HfZr2 [P6/mmm] by r2SCAN, for the best-conducting or the mean polarisation (remark: above a zero of ε1 at 1.12 eV that is too damped to count) => lowest plasmon energy (best-conducting or mean polarization) 8.52 eV
CaMnSb2 [P4/nmm] by DFT (r2SCAN) => volume per atom 26.1 A^3/atom
CaMg4Sn2 [P4_2/mnm] by DFT (r2SCAN) => formation energy from the elements -0.34 eV/atom
Li2Ti3O7 [P21/m], (110) surface by DFT (r2SCAN) => γ_surf 0.83 J/m2
GeAs2Te4 [R-3m] by r2SCAN+rVV10 => magnetic moment 0.00 μ_B/atom
B2 LiAl, (100)-oriented surface by DFT (r2SCAN) => WF 2.96 eV
alpha-ThSi2-type LaGe2 [I41/amd], (103) surface by DFT (r2SCAN) => γ_surf 0.65 J/m2
Ba2GdCu3O6 [P4/mmm] by r2SCAN+U => largest atomic magnetic moment 6.89 Bohr magnetons, magnetic polarization J 0.00 T, energy of the lowest non-ferromagnetic order relative to the ferromagnetic state -116 meV per magnetic atom
BaCaMgBi2 [Cmc21] by r2SCAN+rVV10 => κ_lat along the a axis at 300 K from the phonon Boltzmann equation in r2SCAN 2.54 W/(m·K), κph(300 K) parallel to b from the Peierls–Boltzmann equation at the r²SCAN level 1.83 W/(m·K), c-axis lattice thermal conductivity at 300 K from the Boltzmann transport equation with r2SCAN 1.46 W/(m·K), phonon mean free path at 50% cumulative lattice thermal conductivity at 300 K (BTE, r2SCAN) 29.8 nm, isotopically pure average lattice thermal conductivity at 300 K (r2SCAN, BTE) 1.96 W/(m·K), 4ph scattering rate Γ_4ph normalised by the total rate for heat-carrying modes at 300 K (BTE with r2SCAN force constants) 10.3 %
YBO3 [Cmcm], temperature: 300, mass of: Y, mass: 27.0 by Boltzmann equation in the hybrid HSE06, with Y's mass set to 27 => average lattice thermal conductivity at 300 K from the Boltzmann transport equation (HSE06, mass of one element changed) 9.75 W/(m·K), largest principal value of the HSE06 BTE lattice thermal conductivity tensor at 300 K after mass substitution on one element 12.48 W/(m·K), lowest directional κL at 300 K from the HSE06 phonon Boltzmann transport equation with one element's mass modified 7.57 W/(m·K), lattice thermal conductivity anisotropy ratio κ_max/κ_min at 300 K (BTE, HSE06, one element's mass changed) 1.65, average isotopically pure lattice thermal conductivity at 300 K (BTE, HSE06, atomic mass of one element changed) 9.79 W/(m·K), mean frequency-normalised phonon broadening at 300 K from HSE06 Boltzmann transport with one element's atomic mass artificially changed 1.46 %
2H-LiTaS2 [P63/mmc] by r2SCAN+rVV10 => magnetic moment 0.00 μ_B/atom
SbTe2Se6 [C2/m] by r2SCAN+rVV10 => formation energy from the elements -0.06 eV/atom
ordered Mg0.25Hg0.5Cd0.25Te [I-42m] by DFT (r2SCAN) => magnetic moment 0.00 μ_B/atom
AlP [F-43m], temperature: 300 by Boltzmann equation in PET-MAD, on a structure that the potential relaxed and DFT didn't => ratio of coherences' conductivity κC to total lattice thermal conductivity at 300 K (Boltzmann equation, machine-learned force field) 0.58 %, fraction of the scattering of heat-carrying phonons arising from four-phonon (4ph) processes at 300 K in a Boltzmann transport calculation with a machine learning interatomic potential (MLIP) 10.3 %, phonon mean-free-path at a normalised accumulated thermal conductivity of 0.5 at 300 K (Peierls–Boltzmann equation, ML interatomic potential) 184.9 nm, a-axis lattice thermal conductivity at 300 K (BTE, machine-learned potential) 111.84 W/(m·K), MLIP-based phonon thermal conductivity in the b direction at 300 K from Boltzmann transport theory 111.84 W/(m·K), c-axis κ_lat at 300 K from Boltzmann transport with a machine-learned force field 111.84 W/(m·K) [measured: thermal conductivity 0.9 W/(cm K), or 90 W/(m K) (300 K)]
MnPt7 [Fm-3m] by Meep, on r2SCAN => wire grid polarizer contrast ratio at 365 nm 27.2 dB, pass-axis transmittance of the wire grid at 365 nm 69 %
pyrochlore Y2Ge2O7, wavelength: 193, thickness: 2000, diameter: 50, bias: 3, gap: G0W0, bands: semilocal by a photodiode's simulation (drift-diffusion, with G0W0's gap and AMSET on r2SCAN's bands) => PD bandwidth 8.65 GHz, photodiode quantum efficiency (QE) at 193 nm 100 %, product of 3 dB bandwidth and QE 8.65 GHz, saturation current density J_sat 1275.3 A/cm²
LiTaSiO5 [P21/c] by DFT (r2SCAN) => incompressibility 135 GPa
calcium ferrite-type CaAl2O4 [Pnma] by hybrid DFT (HSE06) => calculated energy gap 6.75 eV
Ga5As3Te3 [Cm] by hybrid DFT (HSE06) => calculated energy gap 0.86 eV
double perovskite Ba2InSbO6 by strained cells' stresses (r2SCAN) => longitudinal elastic constant supplied to AMSET 270 GPa
KLaTe2 [R-3m] by G0W0 with spin-orbit coupling => calculated energy gap 2.48 eV
ilmenite MgTiO3 by DFT (r2SCAN) => κ_lat along the a axis at 300 K from the phonon Boltzmann equation in r2SCAN 12.28 W/(m·K), κph(300 K) parallel to b from the Peierls–Boltzmann equation at the r²SCAN level 12.28 W/(m·K), c-axis lattice thermal conductivity at 300 K from the Boltzmann transport equation with r2SCAN 11.33 W/(m·K), phonon mean free path at 50% cumulative lattice thermal conductivity at 300 K (BTE, r2SCAN) 47.6 nm, isotopically pure average lattice thermal conductivity at 300 K (r2SCAN, BTE) 12.10 W/(m·K), 4ph scattering rate Γ_4ph normalised by the total rate for heat-carrying modes at 300 K (BTE with r2SCAN force constants) 4.0 % [measured: thermal conductivity 7.53 W/(m K) (commercial dielectric ceramic grade), thermal conductivity 6.7 W/(m K) (ceramic, 298 K, 1.7% porosity)]
NaAgGa2O4 [I-4] by r2SCANh => formation energy from the elements -1.71 eV/atom
NaPTeO5 [P-1] by r2SCAN with the gap of HSE06, with independent particles => imaginary part of the film's refractive index at 248 nm 0.01, Re(ñ) of the film at 248 nm 2.19
Sc3Co2Ge3 [Cmcm], wavelength: 633, thickness: 10 by PBEsol, from the optical spectrum => plasma frequency ωp of the free electrons 2.61 eV
Mn3Fe3Ga2 [P-6m2], double counting: fixed, bands: r2scan, kelvin: 600 by r2SCAN+DMFT at 600 K with a fixed double counting => sensitivity of the electrical resistivity to a factor-of-ten decrease in the assumed scattering rate 1 %, thermoelectric power factor S²σ of the paramagnetic phase at 600 K from DMFT 0.0 μW/(cm K²), electron thermal conductivity at 600 K from dynamical mean-field theory 9.3 W/(m·K)
Al2GeSe [I-42d] by r2SCAN+rVV10 => density 3.63 g/cm³, energy relative to competing phases 19 meV/atom, cohesive energy 3.98 eV/atom
Bi3InTe6 [R3m], temperature: 300, bands: hse06 by Boltzmann transport with scattering in proportion to the density of states (r2SCAN's bands fitted to HSE06's, with spin-orbit coupling) => Seebeck coefficient α (no doping, 300 K, 1/τ ∝ DOS) -115 uV/K
Rb2W2O7 [P2_1/c], bands: hse06, direction: fastest, kelvin: 300, field: 300, length: 50, deformation: 0.5 by ensemble Monte Carlo (on r2SCAN's valleys corrected by HSE06, with an input set by hand) (remark: with an input chosen by hand, with imaginary phonons left out) => v_drift (electrons, F = 300 kV/cm) 0.43 10⁷ cm/s, electron ⟨E⟩ at 300 kV/cm 0.047 eV, mean electron velocity over the first 50 nm of travel (E = 300 kV/cm) 0.421 10⁷ cm/s, electron mobility parallel to the electric field (Monte Carlo) 18 cm² V⁻¹ s⁻¹
TiMn2GaC2 [P6_3/mmc] by DFT (r2SCAN) => volume per atom 11.0 A^3/atom
CuGa2AsSe2 [I-4m2], temperature: 300, mass of: Se, mass: 127.6 by Boltzmann equation in r2SCAN, with Se's mass set to 127.6 => coherence fraction κC/(κP + κC) at 300 K from r2SCAN BTE calculations with one element's mass modified 0.62 %, four-phonon scattering fraction for heat-carrying modes at 300 K from the Boltzmann transport equation with r2SCAN and an altered atomic mass for one element 15.8 %, phonon MFP at 50% κL accumulation at 300 K from the r2SCAN BTE with the atomic mass of one element modified 94.9 nm, BTE-calculated LTC along the a axis at 300 K using r2SCAN with one element assigned a different mass 11.26 W/(m·K), r2SCAN lattice thermal conductivity κ_lat in the b direction at 300 K from the Boltzmann transport equation with one element's mass altered 11.26 W/(m·K), lattice thermal conductivity along the c axis at 300 K (BTE, r2SCAN, one element's mass modified) 6.49 W/(m·K)
GeV2O7 [Pa-3] by DFT (r2SCAN) => formation energy from the elements -2.26 eV/atom